Computed values

formula	symmetry	theory	result
HfSn3O8 (hafnium tin oxide)	P2, #3	HSE06	mean separation ⟨d⟩ between tin and its 6 closest neighbors 2.069 Å; mean separation ⟨d⟩ between hafnium and its 6 closest neighbors 2.080 Å
ZnSb2 (zinc antimonide)	P4_32_12, #96	PET-OMat-S (machine-learned potential)	formation enthalpy -0.01 eV per atom